Simulation summary

rhombohedral ReKCl6 (space group No. 148)
functional: r²SCAN
DOS near EF (about ±0.2 eV): 0.507 states/eV per atom
near-EF spin polarization: 100 %
maximum local spin moment: 1.415 Bohr magnetons

tetragonal Zn2IrSc (space group No. 139)
functional: optB86b-vdW
DOS near EF (about ±0.2 eV): 0.347 states/eV per atom
mean Fermi velocity ⟨vF⟩: 6.617 10⁵ m/s

orthorhombic Pd2Pt (space group No. 63)
functional: HSE06
DOS near EF (about ±0.2 eV): 1.294 states/eV per atom

hexagonal molybdenum phosphide (MoP) (space group No. 187), shear strain of +1.2% between the [11-20] and [0001] directions
functional: optB88-vdW
DOS near EF (about ±0.2 eV): 0.414 states/eV per atom
mean Fermi velocity ⟨vF⟩: 5.896 10⁵ m/s
elastic strain energy: 1.021 meV atom⁻¹
shear stress σs: 1.853 GPa

HfIr7 (space group Fm-3m)
functional: LDA
DOS near EF (about ±0.2 eV): 0.749 states/eV per atom

orthorhombic Ni6VTa (space group No. 65), +2% [100] uniaxial strain
functional: MN15-L
DOS near EF (about ±0.2 eV): 0.491 states/eV per atom

SrPd2In (space group P63/mmc)
functional: WC
DOS near EF (about ±0.2 eV): 0.485 states/eV per atom

tetragonal GaMn3, -2% [001] uniaxial strain
functional: LDA
DOS near EF (about ±0.2 eV): 0.753 states/eV per atom
mean Fermi velocity ⟨vF⟩: 2.846 10⁵ m/s
near-EF spin polarization: -59.50 %
maximum local spin moment: 3.427 Bohr magnetons
lab value: unstrained GaMn3 (D0_22, I4/mmm): ordered moment = 3.29 μB (for Mn, 2b site, total magnitude, tilted 21 deg from c-axis, neutron diffraction)

Al4AsSe3 (space group I4/mmm), on the lattice of Al4AsS3
functional: r²SCAN
DOS near EF (about ±0.2 eV): 0.280 states/eV per atom

hexagonal Ti2Hf (space group No. 191)
functional: LDA (VWN)
DOS near EF (about ±0.2 eV): 0.941 states/eV per atom
mean Fermi velocity ⟨vF⟩: 2.581 10⁵ m/s

tetragonal GaCuNiPd (space group No. 119)
functional: LDA
DOS near EF (about ±0.2 eV): 0.280 states/eV per atom
mean Fermi velocity ⟨vF⟩: 8.367 10⁵ m/s

D019 InTi3
functional: AM05
DOS near EF (about ±0.2 eV): 0.994 states/eV per atom